Calculated properties

* HfZrO4 in Pc, Be migration by the interstitial mechanism, an ordered alloy, path: the lowest for long-range travel along one line, charge +2: GGA-PBEsol (remark: a rival form or path lies close; not checked against measurements) migration volume ΔVm = ∂Em/∂P -0.2 Å³, dE_m/dε for in-plane biaxial strain, (001) plane (ε > 0 in tension) 6 meV/%, strain coefficient of the migration energy under uniaxial tension along [100] 13 meV/%